Relaxed structures from a DFT study of these cases:
- a Si dangling bond (backed by two Si and one O) with As in place of the Si near the interface of HfO2 on Si(001)
- a Si dangling bond (backed by two Si and one O) near the interface of HfO2 on Si(001)

They can include metastable forms and reference structures, such as a clean host or a free molecule. Learned potentials proposed many of the starting structures, and made any amorphous part.

A periodic cell (AsH3Hf39O90Si103), relaxed in r2SCAN:
236
Lattice="10.8885 0 0 0 10.8885 0 -0.3885 -0.5417 31.6355" pbc="T T T"
O 1.384 9.375 0.111
O 1.206 4.164 0.279
Si 7.639 8.379 0.38
Si 0.19 10.46 0.397
Si 5.34 10.691 0.425
Si 2.41 3.076 0.54
As 2.559 8.053 0.473
Si 0 5.215 0.649
Si 7.451 3.175 0.725
Si 5.835 4.969 0.715
Si 1.231 1.316 1.668
Si 9.334 9.479 1.68
Si 6.529 1.331 1.832
Si 9.312 4.037 1.914
Si 3.981 4.108 1.921
Si 6.697 6.792 1.89
Si 3.888 9.475 1.875
Si 1.165 6.797 1.959
Si 8.018 -0.017 3.096
Si 10.727 2.608 3.135
Si 2.535 0.013 3.166
Si 5.278 8.122 3.217
Si 10.633 8.171 3.195
Si 5.222 2.659 3.276
Si 2.593 5.456 3.256
Si 8.053 5.47 3.289
Si 9.355 1.307 4.531
Si 1.193 4.025 4.514
Si 1.155 9.529 4.525
Si 6.667 9.519 4.512
Si 3.876 1.31 4.612
Si 6.631 4.063 4.57
Si 3.915 6.807 4.622
Si 9.392 6.804 4.641
Si 5.294 -0.042 5.909
Si 10.696 -0.03 5.922
Si 2.528 2.698 5.936
Si 8.007 2.689 5.901
Si 5.272 5.416 5.948
Si 10.763 5.401 5.921
Si 2.52 8.171 5.918
Si 7.991 8.169 5.93
Si 1.165 1.338 7.281
Si 6.642 1.33 7.282
Si 3.902 4.053 7.306
Si 9.372 4.053 7.261
Si 1.205 6.775 7.303
Si 6.638 6.798 7.281
Si 3.914 9.504 7.269
Si 9.35 9.505 7.309
Si 2.552 -0.018 8.612
Si 10.714 2.705 8.643
Si 8.016 5.43 8.607
Si 5.258 8.137 8.638
Si 7.99 -0.025 8.671
Si 5.277 2.687 8.652
Si 2.559 5.42 8.681
Si 10.711 8.131 8.656
Si 3.887 1.324 10.004
Si 9.364 1.353 10.009
Si 1.181 4.047 10.032
Si 6.66 4.084 9.969
Si 3.938 6.778 10.033
Si 9.355 6.757 10.019
Si 1.214 9.505 9.981
Si 6.601 9.492 10.017
Si -0.129 -0.006 11.334
Si 8.018 2.752 11.341
Si 5.226 -0.035 11.377
Si 2.544 2.678 11.392
Si 5.308 5.398 11.374
Si 10.722 5.412 11.402
Si 7.946 8.09 11.358
Si 2.563 8.153 11.36
Si 6.582 1.429 12.624
Si 9.355 9.496 12.584
Si 3.939 4.034 12.724
Si 1.242 6.773 12.723
Si 1.195 1.325 12.792
Si 9.365 4.06 12.792
Si 6.625 6.729 12.805
Si 3.882 9.486 12.787
Si 7.988 0.046 13.807
Si 10.69 8.15 13.957
Si 5.272 2.696 14.133
Si 2.647 5.416 14.094
Si 5.219 8.085 14.141
Si 2.543 -0.03 14.192
Si -0.126 2.727 14.168
Si 7.997 5.37 14.205
Si 6.684 9.594 15.151
Si 9.241 1.32 15.302
Si 9.47 6.766 15.412
Si 1.12 9.419 15.431
Si 1.313 4.093 15.516
Si 3.964 1.303 15.565
Si 6.596 4.022 15.608
Si 3.923 6.724 15.64
Si 8.113 8.342 16.433
Si 10.327 10.601 16.559
Si 0.339 5.866 16.72
Si 1.984 7.62 16.662
Si 5.554 -0.016 16.751
Si 7.683 2.292 16.79
Si 2.912 2.962 16.892
Si 5.144 5.203 17.107
O 9.179 9.485 17.2
O 6.638 1.106 17.329
O 6.977 7.649 17.327
O 4.031 4.018 17.572
O 10.586 0.426 18.022
H 8.383 2.837 17.98
O 5.004 9.889 17.962
H 2.166 8.052 18.066
O -0.015 5.415 18.23
O 2.348 2.322 18.287
O 5.734 5.756 18.534
Hf 5.974 7.999 19.035
Hf 9.226 10.23 19.309
O 7.716 8.98 19.404
Hf 0.993 1.397 19.463
O 1.671 10.293 19.54
O 3.908 7.888 19.577
Hf 3.675 9.999 19.704
O 10.572 2.839 19.785
O 8.576 6.149 19.846
O 8.082 0.898 19.881
O 4.327 1.062 19.928
O 5.973 3.013 20.03
Hf 10.113 4.858 19.973
Hf 3.938 3.169 20.204
O 10.113 8.743 20.305
Hf 6.829 4.956 20.444
O 2.48 4.558 20.483
O 5.489 9.727 20.62
O 8.503 3.775 20.658
O 6.516 7.128 20.746
O 10.484 0.377 20.784
Hf 6.244 0.899 20.772
O 2.084 1.969 21.069
O 4.815 5.06 21.051
Hf 3.337 6.618 21.137
Hf 8.383 7.85 21.173
Hf 9.209 2.009 21.384
O 0.349 5.279 21.546
Hf 0.858 9.581 21.479
O 1.522 7.647 21.578
O 2.951 10.071 21.634
O 7.63 9.896 21.884
O 7.309 1.941 22.184
O 4.046 2.882 22.238
Hf 1.664 3.811 22.286
O 4.421 7.67 22.329
O 9.142 6.352 22.416
O 6.903 4.944 22.494
O 5.244 0.471 22.643
O -0.224 2.828 22.56
Hf 3.199 0.869 22.746
Hf 5.702 9.115 22.752
O 3.037 5.437 22.933
O 10.19 8.741 22.855
Hf 0.165 6.769 23.002
Hf 5.019 4.531 23.221
O 7.419 7.965 23.246
O 1.077 -0.24 23.262
O 9.222 0.774 23.401
O 2.042 2.263 23.684
Hf 8.625 9.759 23.719
Hf 7.843 6.01 24.019
Hf 0.212 1.484 24.092
Hf 6.792 1.49 24.097
O 0.869 5.044 24.062
O 1.643 7.734 24.346
O 5.985 3.246 24.4
O 6.679 10.357 24.428
O 3.307 -0.246 24.495
O 5.735 5.994 24.514
O 9.941 6.659 24.841
O 4.974 8.593 24.753
Hf 2.624 5.998 24.952
O 3.671 4.245 25.091
O 8.553 4.42 25.218
Hf 1.662 9.581 25.271
O 0.258 2.864 25.546
O 5.14 1.336 25.6
O 8.866 9.619 25.709
O 0.732 0.405 25.798
O 8.002 1.515 25.77
Hf 10.525 4.808 25.772
O 7.66 7.047 25.841
Hf 4.788 10.275 25.898
Hf 5.684 7.259 26.095
Hf 4.391 2.997 26.406
O 3.672 6.835 26.49
O 1.421 5.665 26.551
Hf 9.419 7.776 26.574
O 0.353 8.716 26.729
O 3.059 9.492 26.788
Hf 7.811 3.286 26.854
O 5.952 4.183 26.898
O 6.237 9.199 27.052
Hf 8.02 -0.137 27.317
O 2.52 2.692 27.346
Hf 0.489 1.826 27.366
O 9.787 3.384 27.363
O 9.903 5.994 27.515
O 4.503 0.319 27.945
O 9.829 0.496 27.872
O 7.106 1.697 28.026
Hf 2.355 6.67 28.125
O 6.132 6.729 28.11
O 8.906 8.899 28.221
O 1.442 0.22 28.559
O 7.839 4.323 28.749
O 3.693 5.283 28.675
Hf -0.063 9.72 28.705
O 4.745 2.948 28.772
Hf 3.128 9.929 28.815
Hf 5.87 4.887 28.881
Hf 10.106 4.63 29.024
O 1.647 8.459 28.992
O 0.543 2.977 29.099
O 6.941 -0.45 29.197
Hf 2.52 3.62 29.158
O 1.218 5.368 29.185
O 4.38 8.427 29.234
Hf 6.364 8.475 29.176
Hf 5.643 1.161 29.282
O 7.49 7.355 30.489
O 10.206 10.241 30.527
O 4.419 -0.049 30.643
O 2.787 2.428 30.745
O 5.368 4.869 30.798
H 7.272 2.297 30.881
O 9.788 5.138 30.915
O 6.078 9.007 31.585

A periodic cell (AsH3Hf39O90Si103, charge +1, net moment 1 μB), relaxed in r2SCAN:
236
Lattice="10.8885 0 0 0 10.8885 0 -0.3885 -0.5417 31.6355" pbc="T T T"
O 1.383 9.377 0.115
O 1.2 4.162 0.285
Si 7.638 8.38 0.378
Si 0.185 10.459 0.393
Si 5.34 10.694 0.422
Si 2.406 3.076 0.535
As 2.557 8.054 0.464
Si -0.005 5.215 0.645
Si 7.451 3.175 0.721
Si 5.833 4.968 0.711
Si 1.227 1.316 1.661
Si 9.332 9.479 1.677
Si 6.527 1.334 1.83
Si 9.307 4.038 1.911
Si 3.978 4.107 1.917
Si 6.694 6.792 1.886
Si 3.886 9.475 1.867
Si 1.162 6.798 1.951
Si 8.015 -0.016 3.091
Si 10.723 2.608 3.128
Si 2.531 0.013 3.159
Si 2.589 5.457 3.249
Si 5.274 8.122 3.211
Si 10.63 8.171 3.19
Si 5.22 2.66 3.273
Si 8.049 5.471 3.286
Si 9.352 1.308 4.522
Si 1.188 4.025 4.503
Si 1.152 9.53 4.515
Si 6.663 9.519 4.503
Si 3.872 1.31 4.603
Si 6.627 4.063 4.564
Si 3.911 6.807 4.612
Si 9.389 6.805 4.633
Si 5.289 -0.042 5.903
Si 10.692 -0.03 5.917
Si 2.523 2.699 5.929
Si 8.004 2.688 5.897
Si 5.267 5.417 5.943
Si 10.759 5.4 5.915
Si 2.516 8.172 5.912
Si 7.986 8.17 5.925
Si 1.162 1.338 7.27
Si 6.638 1.329 7.272
Si 3.897 4.053 7.293
Si 9.369 4.053 7.251
Si 1.2 6.774 7.291
Si 6.634 6.798 7.272
Si 3.909 9.503 7.258
Si 9.345 9.505 7.299
Si 2.547 -0.019 8.609
Si 5.271 2.688 8.647
Si 10.71 2.705 8.639
Si 8.011 5.429 8.604
Si 5.254 8.137 8.633
Si 7.984 -0.025 8.668
Si 2.554 5.418 8.677
Si 10.707 8.13 8.653
Si 3.882 1.325 9.993
Si 9.36 1.353 9.999
Si 1.177 4.046 10.023
Si 6.653 4.083 9.959
Si 3.932 6.777 10.021
Si 9.351 6.757 10.009
Si 1.208 9.505 9.972
Si 6.597 9.491 10.008
Si -0.136 -0.006 11.333
Si 8.012 2.752 11.34
Si 5.22 -0.035 11.377
Si 2.54 2.677 11.394
Si 5.301 5.399 11.372
Si 10.716 5.411 11.403
Si 7.941 8.09 11.359
Si 2.557 8.152 11.357
Si 6.577 1.428 12.614
Si 9.354 9.492 12.578
Si 3.936 4.033 12.715
Si 1.24 6.768 12.714
Si 1.189 1.323 12.785
Si 9.359 4.06 12.784
Si 6.621 6.728 12.798
Si 3.874 9.485 12.777
Si 7.985 0.044 13.818
Si 10.687 8.148 13.962
Si 5.273 2.697 14.136
Si 2.643 5.413 14.099
Si 5.21 8.083 14.141
Si 2.536 -0.034 14.192
Si -0.135 2.725 14.167
Si 7.989 5.369 14.209
Si 6.666 9.596 15.142
Si 9.234 1.325 15.306
Si 9.46 6.766 15.405
Si 1.115 9.419 15.432
Si 3.958 1.305 15.547
Si 1.298 4.092 15.503
Si 6.591 4.024 15.608
Si 3.917 6.726 15.637
Si 8.097 8.345 16.447
Si 10.318 10.601 16.567
Si 0.331 5.868 16.729
Si 1.981 7.623 16.668
Si 5.544 -0.015 16.759
Si 7.678 2.296 16.801
Si 2.899 2.96 16.891
Si 5.135 5.204 17.112
O 9.166 9.485 17.189
O 6.629 1.108 17.318
O 6.955 7.647 17.317
O 4.017 4.019 17.543
O 10.578 0.419 18.025
H 8.374 2.837 17.992
O 4.988 9.889 17.951
H 2.172 8.052 18.07
O -0.018 5.405 18.229
O 2.33 2.303 18.264
O 5.722 5.753 18.534
Hf 5.967 7.99 19.055
Hf 9.223 10.226 19.321
O 7.719 8.967 19.394
Hf 0.993 1.393 19.475
O 1.665 10.286 19.538
O 3.903 7.881 19.575
Hf 3.668 9.994 19.712
O 10.568 2.832 19.782
O 8.572 6.137 19.839
O 8.079 0.895 19.878
O 4.333 1.053 19.924
O 5.979 3.008 20.027
Hf 10.109 4.85 19.983
Hf 3.95 3.16 20.239
O 10.114 8.734 20.303
O 2.484 4.547 20.487
Hf 6.832 4.942 20.46
O 5.492 9.71 20.609
O 8.507 3.768 20.675
O 10.481 0.37 20.786
Hf 6.245 0.879 20.778
O 6.518 7.116 20.752
O 2.091 1.963 21.071
O 4.818 5.048 21.063
Hf 3.333 6.607 21.144
Hf 8.387 7.843 21.177
Hf 9.206 1.998 21.395
O 0.351 5.274 21.546
Hf 0.856 9.571 21.483
O 1.522 7.639 21.579
O 2.95 10.061 21.634
O 7.633 9.89 21.874
O 7.302 1.929 22.187
O 4.059 2.864 22.255
Hf 1.66 3.806 22.294
O 4.42 7.663 22.328
O 9.142 6.343 22.411
O 6.906 4.932 22.503
O 5.24 0.447 22.641
O -0.224 2.821 22.561
Hf 3.195 0.852 22.76
Hf 5.703 9.104 22.757
O 3.037 5.429 22.936
O 10.188 8.733 22.85
Hf 0.164 6.762 23.006
Hf 5.022 4.525 23.237
O 7.424 7.961 23.244
O 1.078 -0.245 23.26
O 9.225 0.768 23.395
O 2.04 2.256 23.686
Hf 8.624 9.754 23.72
Hf 7.846 6.006 24.022
Hf 0.21 1.476 24.097
Hf 6.788 1.484 24.103
O 0.867 5.037 24.062
O 1.64 7.727 24.347
O 5.993 3.244 24.416
O 6.685 10.35 24.427
O 3.302 -0.258 24.5
O 5.736 5.992 24.514
O 9.938 6.653 24.839
O 4.975 8.589 24.752
Hf 2.622 5.991 24.955
O 3.672 4.239 25.093
O 8.553 4.416 25.216
Hf 1.659 9.57 25.279
O 0.258 2.858 25.547
O 5.133 1.328 25.592
O 8.874 9.615 25.707
O 0.729 0.396 25.8
O 8.005 1.509 25.766
Hf 10.523 4.8 25.773
O 7.659 7.044 25.841
Hf 4.786 10.269 25.902
Hf 5.682 7.254 26.098
Hf 4.391 2.99 26.408
O 3.669 6.831 26.49
O 1.418 5.658 26.551
Hf 9.417 7.769 26.577
O 0.355 8.704 26.738
O 3.059 9.482 26.792
Hf 7.807 3.284 26.851
O 5.947 4.183 26.899
O 6.238 9.196 27.05
Hf 8.021 -0.138 27.314
O 2.518 2.688 27.344
Hf 0.488 1.821 27.369
O 9.783 3.378 27.363
O 9.9 5.987 27.513
O 4.499 0.317 27.942
O 9.828 0.49 27.874
O 7.099 1.694 28.016
Hf 2.346 6.666 28.124
O 6.131 6.728 28.109
O 8.901 8.893 28.22
O 1.439 0.215 28.561
O 7.835 4.318 28.748
O 3.688 5.284 28.676
Hf -0.064 9.715 28.704
O 4.742 2.947 28.771
Hf 3.128 9.925 28.817
Hf 5.867 4.886 28.878
Hf 10.1 4.624 29.022
O 1.649 8.455 29
O 0.541 2.973 29.099
O 6.942 -0.448 29.196
Hf 2.518 3.619 29.154
O 1.212 5.364 29.186
O 4.39 8.436 29.244
Hf 6.372 8.475 29.17
Hf 5.641 1.159 29.276
O 7.491 7.356 30.491
O 10.199 10.237 30.526
O 4.419 -0.042 30.646
O 2.785 2.429 30.745
O 5.363 4.869 30.797
H 7.28 2.296 30.88
O 9.78 5.136 30.915
O 6.082 9.013 31.595

A periodic cell (AsH3Hf39O90Si103, charge +2), relaxed in r2SCAN:
236
Lattice="10.8885 0 0 0 10.8885 0 -0.3885 -0.5417 31.6355" pbc="T T T"
O 1.387 9.398 0.128
O 1.192 4.172 0.298
Si 7.636 8.394 0.379
Si 0.179 10.47 0.386
Si 5.34 10.709 0.422
Si 2.401 3.088 0.533
As 2.554 8.067 0.459
Si 10.874 5.226 0.641
Si 7.45 3.186 0.718
Si 5.832 4.977 0.707
Si 1.219 1.329 1.657
Si 9.328 9.492 1.678
Si 6.524 1.349 1.83
Si 3.975 4.117 1.916
Si 9.299 4.051 1.912
Si 1.159 6.811 1.943
Si 6.691 6.803 1.885
Si 3.884 9.486 1.862
Si 8.009 -0.003 3.092
Si 10.717 2.62 3.126
Si 2.524 0.025 3.152
Si 2.58 5.468 3.245
Si 5.27 8.136 3.208
Si 10.625 8.185 3.187
Si 5.216 2.675 3.275
Si 8.042 5.484 3.287
Si 9.352 1.315 4.518
Si 1.186 4.031 4.497
Si 1.152 9.536 4.508
Si 6.662 9.527 4.499
Si 3.87 1.315 4.595
Si 6.628 4.072 4.563
Si 3.911 6.814 4.603
Si 9.39 6.813 4.627
Si 5.285 -0.034 5.902
Si 10.689 -0.022 5.918
Si 2.519 2.706 5.925
Si 8.001 2.696 5.899
Si 5.263 5.428 5.943
Si 10.755 5.408 5.914
Si 2.513 8.179 5.91
Si 7.984 8.18 5.923
Si 9.372 4.055 7.247
Si 1.166 1.34 7.263
Si 6.639 1.331 7.266
Si 3.898 4.055 7.285
Si 1.203 6.777 7.283
Si 6.638 6.801 7.265
Si 3.912 9.504 7.252
Si 9.348 9.508 7.293
Si 2.546 -0.017 8.61
Si 5.27 2.692 8.646
Si 10.711 2.708 8.64
Si 8.01 5.432 8.604
Si 5.254 8.141 8.633
Si 7.982 -0.021 8.67
Si 2.553 5.421 8.677
Si 10.707 8.133 8.653
Si 3.886 1.325 9.987
Si 9.365 1.352 9.993
Si 1.182 4.044 10.018
Si 6.655 4.083 9.953
Si 3.936 6.775 10.013
Si 9.356 6.755 10.004
Si 1.21 9.503 9.967
Si 6.601 9.489 10.004
Si -0.136 -0.006 11.336
Si 8.013 2.752 11.341
Si 5.221 -0.036 11.379
Si 2.542 2.675 11.397
Si 5.302 5.399 11.374
Si 10.717 5.41 11.405
Si 2.558 8.149 11.356
Si 7.942 8.09 11.362
Si 6.58 1.425 12.609
Si 9.36 9.486 12.577
Si 3.941 4.03 12.71
Si 1.246 6.763 12.709
Si 1.192 1.319 12.782
Si 9.362 4.057 12.78
Si 6.626 6.725 12.794
Si 3.876 9.482 12.771
Si 7.989 0.042 13.828
Si 10.691 8.144 13.969
Si 5.279 2.696 14.14
Si 2.646 5.41 14.104
Si 5.21 8.08 14.143
Si 2.537 -0.039 14.195
Si -0.136 2.72 14.168
Si 7.988 5.366 14.214
Si 6.657 9.598 15.136
Si 9.235 1.328 15.311
Si 9.458 6.764 15.402
Si 1.117 9.416 15.437
Si 3.959 1.305 15.533
Si 1.292 4.09 15.493
Si 6.594 4.023 15.61
Si 3.918 6.726 15.636
Si 8.089 8.346 16.46
Si 10.316 10.599 16.575
Si 0.331 5.868 16.738
Si 1.986 7.624 16.675
Si 5.541 -0.016 16.768
Si 7.68 2.298 16.813
Si 2.893 2.956 16.89
Si 5.133 5.204 17.117
O 9.159 9.483 17.181
O 6.627 1.109 17.311
O 6.937 7.644 17.307
O 4.009 4.019 17.521
O 4.979 9.887 17.943
O 10.574 0.412 18.029
H 8.373 2.836 18.006
H 2.185 8.049 18.076
O 2.317 2.287 18.245
O -0.015 5.395 18.229
O 5.715 5.748 18.535
Hf 5.965 7.983 19.072
Hf 9.222 10.223 19.332
O 7.723 8.956 19.384
Hf 0.995 1.389 19.486
O 1.663 10.281 19.536
O 3.903 7.876 19.574
Hf 3.665 9.99 19.719
O 10.568 2.827 19.78
O 8.57 6.126 19.832
O 8.079 0.893 19.876
O 4.339 1.046 19.921
O 5.987 3.004 20.023
Hf 10.107 4.842 19.993
Hf 3.961 3.153 20.267
O 10.118 8.726 20.301
O 2.491 4.537 20.491
Hf 6.838 4.932 20.473
O 5.498 9.697 20.599
O 8.512 3.762 20.69
O 10.482 0.364 20.789
Hf 6.248 0.866 20.781
O 6.522 7.108 20.758
O 2.099 1.958 21.073
O 4.823 5.039 21.073
Hf 3.333 6.599 21.15
Hf 8.394 7.838 21.18
Hf 9.206 1.989 21.406
O 0.356 5.27 21.546
Hf 0.857 9.562 21.486
O 1.526 7.633 21.58
O 2.95 10.054 21.634
O 7.644 9.882 21.863
O 7.299 1.919 22.189
O 4.074 2.848 22.27
Hf 1.658 3.803 22.301
O 4.421 7.659 22.328
O 9.144 6.334 22.405
O 6.91 4.921 22.511
O 5.239 0.427 22.639
O -0.221 2.816 22.561
Hf 3.194 0.84 22.77
O 10.189 8.726 22.845
Hf 5.707 9.094 22.76
O 3.039 5.422 22.938
Hf 0.165 6.758 23.008
Hf 5.025 4.519 23.25
O 7.431 7.958 23.242
O 1.08 -0.25 23.261
O 9.23 0.765 23.39
O 2.041 2.251 23.687
Hf 8.628 9.752 23.72
Hf 7.849 6.003 24.024
Hf 0.212 1.471 24.101
Hf 6.785 1.479 24.108
O 0.867 5.031 24.061
O 1.637 7.722 24.348
O 6 3.245 24.434
O 6.695 10.344 24.423
O 3.298 -0.269 24.505
O 5.737 5.993 24.514
O 9.937 6.65 24.837
O 4.979 8.588 24.75
Hf 2.622 5.988 24.957
O 3.674 4.235 25.093
O 8.554 4.413 25.214
Hf 1.656 9.563 25.284
O 0.259 2.853 25.549
O 5.128 1.32 25.582
O 8.885 9.613 25.705
O 0.727 0.39 25.802
O 8.009 1.507 25.762
Hf 10.523 4.794 25.772
O 7.659 7.042 25.842
Hf 4.784 10.264 25.904
Hf 5.682 7.251 26.098
Hf 4.393 2.985 26.406
O 1.416 5.652 26.549
O 3.667 6.831 26.489
Hf 9.415 7.765 26.577
O 0.359 8.694 26.749
Hf 7.803 3.286 26.845
O 3.059 9.475 26.797
O 5.942 4.187 26.9
O 6.241 9.197 27.046
Hf 8.022 -0.136 27.308
O 2.518 2.688 27.343
Hf 0.487 1.819 27.371
O 9.779 3.374 27.362
O 9.899 5.983 27.51
O 4.495 0.321 27.937
O 9.828 0.487 27.874
O 7.093 1.696 28.005
Hf 2.335 6.665 28.119
O 6.13 6.73 28.109
O 8.897 8.89 28.218
O 1.437 0.213 28.564
O 7.831 4.319 28.746
O 3.683 5.291 28.677
Hf -0.065 9.713 28.7
O 4.739 2.951 28.774
Hf 3.128 9.924 28.817
Hf 5.863 4.889 28.875
Hf 10.094 4.621 29.018
O 1.654 8.455 29.009
O 0.539 2.974 29.099
Hf 2.517 3.623 29.148
O 6.944 -0.442 29.194
O 1.206 5.365 29.186
Hf 6.384 8.48 29.16
Hf 5.639 1.162 29.268
O 4.407 8.456 29.259
O 7.493 7.367 30.497
O 10.188 10.236 30.524
O 4.421 -0.024 30.653
O 2.781 2.442 30.749
O 5.357 4.879 30.798
H 7.29 2.304 30.883
O 9.77 5.141 30.913
O 6.088 9.031 31.613

A periodic cell (AsH3Hf39O90Si103), relaxed in HSE06:
236
Lattice="10.8885 0 0 0 10.8885 0 -0.3885 -0.5417 31.6355" pbc="T T T"
O 1.387 9.381 0.154
O 1.197 4.16 0.316
Si 7.637 8.394 0.402
Si 0.194 10.466 0.407
Si 5.347 10.704 0.448
As 2.556 8.066 0.504
Si 2.406 3.081 0.563
Si 5.839 4.972 0.737
Si -0.002 5.218 0.665
Si 7.45 3.183 0.768
Si 1.228 1.322 1.686
Si 9.335 9.491 1.695
Si 6.527 1.337 1.864
Si 9.311 4.049 1.938
Si 3.981 4.113 1.938
Si 6.694 6.801 1.905
Si 3.888 9.486 1.894
Si 1.163 6.801 1.976
Si 8.02 -0.011 3.114
Si 10.725 2.615 3.149
Si 2.532 0.021 3.182
Si 5.275 8.128 3.232
Si 10.628 8.177 3.207
Si 5.217 2.666 3.295
Si 2.592 5.461 3.27
Si 8.049 5.481 3.304
Si 9.354 1.314 4.544
Si 1.191 4.029 4.524
Si 1.152 9.534 4.534
Si 6.666 9.523 4.523
Si 3.872 1.316 4.627
Si 6.628 4.07 4.579
Si 3.912 6.813 4.632
Si 9.388 6.812 4.654
Si 5.291 -0.038 5.916
Si 10.694 -0.026 5.929
Si 2.524 2.703 5.946
Si 8.003 2.694 5.907
Si 10.759 5.405 5.926
Si 2.515 8.175 5.923
Si 7.987 8.175 5.939
Si 5.268 5.421 5.955
Si 1.161 1.341 7.285
Si 6.638 1.335 7.285
Si 3.898 4.058 7.31
Si 9.368 4.057 7.263
Si 1.201 6.778 7.305
Si 6.634 6.802 7.285
Si 3.91 9.507 7.27
Si 9.346 9.51 7.313
Si 2.548 -0.017 8.61
Si 10.708 2.707 8.642
Si 8.012 5.432 8.605
Si 5.252 8.139 8.636
Si 7.984 -0.022 8.67
Si 5.272 2.689 8.651
Si 2.554 5.423 8.681
Si 10.706 8.133 8.655
Si 3.883 1.324 9.999
Si 9.358 1.355 10.005
Si 1.175 4.048 10.027
Si 6.656 4.086 9.964
Si 3.932 6.78 10.029
Si 9.35 6.758 10.014
Si 1.209 9.507 9.976
Si 6.595 9.495 10.012
Si -0.136 -0.006 11.325
Si 8.013 2.754 11.333
Si 7.938 8.09 11.346
Si 5.22 -0.034 11.37
Si 2.536 2.677 11.38
Si 5.301 5.399 11.365
Si 10.715 5.412 11.394
Si 2.557 8.155 11.352
Si 6.577 1.43 12.611
Si 9.347 9.495 12.569
Si 3.931 4.032 12.706
Si 1.236 6.773 12.71
Si 1.188 1.324 12.779
Si 9.359 4.061 12.781
Si 6.619 6.73 12.792
Si 3.875 9.486 12.776
Si 7.98 0.043 13.791
Si 10.681 8.148 13.939
Si 5.264 2.696 14.112
Si 2.639 5.412 14.073
Si 5.212 8.083 14.124
Si 2.534 -0.031 14.177
Si -0.132 2.726 14.151
Si 7.99 5.372 14.188
Si 6.674 9.593 15.135
Si 9.236 1.315 15.282
Si 9.462 6.769 15.394
Si 1.11 9.415 15.41
Si 3.957 1.304 15.541
Si 1.306 4.092 15.494
Si 6.586 4.025 15.582
Si 3.916 6.716 15.612
Si 8.107 8.347 16.417
Si 10.319 10.596 16.546
Si 1.977 7.61 16.629
Si 5.543 -0.014 16.73
Si 0.328 5.861 16.697
Si 7.673 2.291 16.752
Si 2.906 2.961 16.868
Si 5.135 5.202 17.086
O 9.171 9.486 17.186
O 6.628 1.111 17.291
O 6.974 7.665 17.317
O 4.023 4.017 17.536
H 8.37 2.831 17.945
O 10.586 0.413 18.009
H 2.175 8.037 18.032
O 4.995 9.906 17.952
O -0.033 5.411 18.204
O 2.337 2.313 18.252
O 5.724 5.756 18.509
Hf 5.976 7.998 19.028
Hf 9.226 10.226 19.301
Hf 0.998 1.395 19.448
O 7.722 8.97 19.406
O 1.677 10.299 19.534
O 3.91 7.898 19.572
Hf 3.683 10.005 19.705
O 10.575 2.834 19.779
O 8.082 0.887 19.887
O 4.331 1.067 19.943
O 8.582 6.14 19.857
Hf 10.118 4.852 19.957
O 5.973 3.011 20.051
Hf 3.943 3.173 20.223
O 10.11 8.748 20.307
O 2.487 4.567 20.489
Hf 6.834 4.952 20.454
O 8.51 3.771 20.648
O 5.494 9.732 20.616
O 6.52 7.116 20.73
O 10.49 0.378 20.767
Hf 6.246 0.898 20.781
O 2.09 1.982 21.053
O 4.819 5.06 21.056
Hf 3.342 6.622 21.137
Hf 8.381 7.845 21.169
Hf 9.214 2.005 21.375
O 0.344 5.277 21.539
Hf 0.857 9.581 21.472
O 1.521 7.648 21.576
O 2.946 10.076 21.626
O 7.625 9.886 21.89
O 7.321 1.928 22.194
O 4.038 2.889 22.246
Hf 1.662 3.815 22.283
O 4.426 7.675 22.323
O 9.143 6.358 22.424
O 6.905 4.94 22.5
O 5.242 0.472 22.645
O -0.221 2.821 22.554
Hf 3.193 0.867 22.742
Hf 5.705 9.116 22.756
O 3.04 5.447 22.932
O 10.195 8.741 22.853
Hf 0.164 6.77 22.999
Hf 5.017 4.538 23.225
O 7.42 7.96 23.243
O 1.087 -0.237 23.256
O 9.24 0.76 23.399
O 2.039 2.261 23.672
Hf 8.624 9.754 23.716
Hf 7.847 6.008 24.025
Hf 0.214 1.483 24.087
Hf 6.779 1.488 24.104
O 0.873 5.049 24.061
O 1.639 7.735 24.347
O 5.957 3.236 24.406
O 6.682 10.356 24.422
O 3.314 -0.253 24.492
O 5.748 5.989 24.521
O 9.942 6.65 24.843
O 4.985 8.587 24.759
Hf 2.619 6.003 24.95
O 3.672 4.257 25.086
O 8.557 4.417 25.23
Hf 1.667 9.584 25.266
O 0.259 2.86 25.545
O 5.141 1.326 25.613
O 8.864 9.61 25.708
O 0.741 0.408 25.79
O 7.993 1.512 25.772
Hf 10.528 4.804 25.774
O 7.667 7.045 25.844
Hf 4.792 10.266 25.899
Hf 5.693 7.252 26.104
Hf 4.4 3.004 26.389
O 3.674 6.832 26.49
O 1.426 5.666 26.551
Hf 9.429 7.772 26.572
O 0.354 8.724 26.726
O 3.063 9.493 26.784
Hf 7.825 3.279 26.871
O 5.961 4.164 26.912
O 6.236 9.184 27.055
Hf 8.035 -0.144 27.321
O 2.536 2.689 27.345
Hf 0.504 1.823 27.362
O 9.803 3.386 27.367
O 9.915 5.99 27.517
O 9.845 0.491 27.868
O 4.519 0.299 27.954
O 7.13 1.685 28.041
Hf 2.364 6.655 28.125
O 6.132 6.717 28.121
O 8.924 8.9 28.216
O 1.452 0.212 28.556
O 3.704 5.268 28.676
Hf -0.053 9.72 28.704
O 4.756 2.932 28.787
O 7.846 4.315 28.751
Hf 3.135 9.921 28.806
Hf 5.873 4.87 28.895
Hf 10.123 4.626 29.028
O 1.657 8.449 28.983
O 0.559 2.973 29.091
O 6.953 -0.464 29.191
Hf 2.534 3.607 29.163
O 1.235 5.354 29.186
O 4.387 8.433 29.248
Hf 6.365 8.468 29.18
Hf 5.659 1.145 29.283
O 7.483 7.374 30.513
O 10.229 10.235 30.533
O 4.446 -0.036 30.662
O 2.775 2.439 30.768
O 5.383 4.849 30.814
H 7.278 2.3 30.927
O 9.805 5.128 30.92
O 6.083 9.022 31.621
